First-principles data

Hf1 O6 Pb2 Zr1 (P1, triclinic)
functional: DFT (r2SCAN)
conduction-band effective mass: 0.35 m_e

CaZnSi2N4 (I-4)
functional: DFT (r2SCAN)
conduction-band effective mass: 0.35 m_e

Na2 Rb2 Se1 Te1 (P4mm, tetragonal)
functional: LAK
conduction-band effective mass: 0.26 m_e

Br2 Cl4 Rb2 Sn1 (I4/mmm, tetragonal)
functional: AM05
conduction-band effective mass: 0.46 m_e

Al2 Mg1 Se4 (I-42m, tetragonal)
functional: DFT (r2SCAN)
conduction-band effective mass: 0.22 m_e

Au1 Cl6 In1 Zr1 (P3m1, trigonal)
functional: TM
conduction-band effective mass: 0.57 m_e

In1 O3 Si1 (P-31m, trigonal)
functional: r2SCAN+D3(BJ)-ATM
conduction-band effective mass: 0.36 m_e

Cd3 Mg1 Se1 Te3 (R3m, rhombohedral)
functional: DFT (LDA)
conduction-band effective mass: 0.06 m_e